Calculated properties

[Ce(C6H5O7)(H2O)5]+ in water, dodecahedral, singlet, ligand bound by 1 alcohol O and 2 carboxyl O, protonated at carboxyl O; ligand, in any protonation state: citrate | B3LYP-D4/C-PCM with no outer waters | highest harmonic wavenumber 3826 cm-1
fluorinated anatase TiO2(101), with 5.2 terminal F and 5.2 bridging F per nm², I atom (in H2ISi; bonded to Si) of reacted SiH2I2 (split into FH2ISi (with F from the slab, with no bond to the surface) and I (on Ti)), coverage 0.86 per nm² | PBEsol ΔSCF on r2SCAN+rVV10 geometries (remark: not checked against measurements; other products may be lower) | core-level I 3d5/2 binding-energy shift (relative to I bonded to Si in gaseous SiH2I2) -0.55 eV
single-layer WSe2 stacked on polar single-layer Ga2Se3 with the α-In2Se3 structure, 2×2 on √3×√3 cells, rotated by 30°, the polar layer strained to fit, the polar layer's dipole towards WSe2, which lies on its fourfold side | HSE06-D3(BJ) on r2SCAN+rVV10 geometries (remark: not checked against measurements) | electrostatic potential step (vacuum above minus below) 1.280 V
periclase (magnesium oxide), nearest-neighbor Ga_Mg–Ga_Mg pair, in its lowest form at each charge | HSE06 (remark: the pair may not be bound; not checked against measurements) | transition level above valence band (+2/0) 5.28 eV | pressure coefficient of the transition level's height above the valence band (+2/0) 38 meV/GPa | pressure coefficient of the transition level's depth below the conduction band (+2/0) 27 meV/GPa
H diffusion along the Σ17 (530)[001] symmetric tilt grain boundary in bcc Mo | RPBE (remark: the same calculation in r2SCAN missed its lab check) | segregation energy from its most stable site in bulk Mo (negative if bound) -0.77 eV
rhodium adatom on zinc (0001) | transition-state theory on PBEsol (remark: the same calculation in r2SCAN+rVV10 missed its lab check on barriers; the adatom is partly embedded, or the surface buckles under it; the prefactor is assumed, and may be tenfold off) | rate per path of hopping in the easiest direction (25 °C) 2.6e+06 s⁻¹ | rate per path of hopping in the easiest direction (100 °C) 6.3e+07 s⁻¹ | rate per path of hopping in the easiest direction (250 °C) 2.5e+09 s⁻¹ | rate per path of hopping in the easiest direction (400 °C) 2.1e+10 s⁻¹
wurtzite gallium nitride, Rh_i, charge 0, spin 1/2, about C1 symmetry, nucleus: N with 4 Ga at 1.91 to 2.12 Å and 1 Rh at 2.29 Å, 2.29 Å from the atom with the most spin | HSE06 | net p spin on the atom (in its PAW sphere) 0.043 electrons
initially bare diamond(100), with symmetric dimers (2×1), after adsorbing 19.8 Cl per nm², 1.01 nm² cell | r2SCAN+rVV10 (remark: a rebuilt layer, which a real surface needn't reach; from a provisional projection; r2SCAN+rVV10's magnetism here may be an artefact) | mean Cl-C ICOHP (added Cl bonded to 1 C) -8.60 eV | mean Cl-C bond order ICOBI (added Cl bonded to 1 C) 0.98
reaction SiH3N(CH3)2* → SiH2N(CH3)2* + H* on Si-terminated IrSi(011) (axes b < a < c) precovered with 3.8 N(CH3)2 per nm², 1.57 nm² cell | r2SCAN+rVV10//rev-vdW-DF2 (remark: the same calculation in rev-vdW-DF2 missed its lab check on clean surfaces' barriers; the layer rearranges into a higher form than its reference, and a lower one may exist; any barrier to entering the layer is left out) | energy of the transition state relative to the gas-phase reactant -0.42 eV
amorphous In-Ga-Zn oxide (In:Ga:Zn = 1:1:4), Zn atom (bonded to 4 O; 3.77 Å from the defect) at an O vacancy with one H 3.6 Å away (charge -1; as H on metal; the missing O was bonded to 2 In and 2 Zn; the metals nearest to the vacant site are In at 1.8 Å, In at 2.1 Å, Zn at 2.3 Å, Zn at 2.4 Å and In at 3.5 Å) | HSE06 on r2SCAN geometries (remark: such values missed their lab check; a learned potential made the glass; it may ionize in a larger cell; metals trap two of the electrons, and in HSE06 such forms are almost never as stable as charge +1) | quadrupole coupling C_Q of ⁶⁷Zn -27.9 MHz
hafnium oxide (Pca2_1), nearest-neighbor Y_Hf–La_Hf pair, charge -1, spin 1/2, about C1 symmetry, nucleus: Y with 7 O at 2.14 to 2.40 Å, part of the defect, 2.23 Å from the atom with the most spin | HSE06 (remark: this charge is never the stable one; the electron may be partly the host's own) | net spin on the atom (in its Voronoi cell) -0.006 electrons | net s spin on the atom (in its PAW sphere) -0.002 electrons | net p spin on the atom (in its PAW sphere) -0.004 electrons | net d spin on the atom (in its PAW sphere) -0.007 electrons | net f spin on the atom (in its PAW sphere) 0.002 electrons
a 4-layer stack of GaS in AbbA BccB AbbA BaaB stacking, sites lettered from the bottom, anions in capitals | rev-vdW-DF2 with spin-orbit coupling (remark: not checked against measurements) | share of the conduction band minimum on layer 1 from the bottom 19 % | share of the conduction band minimum on layer 2 from the bottom 31 % | share of the conduction band minimum on layer 3 from the bottom 31 % | share of the conduction band minimum on layer 4 from the bottom 19 %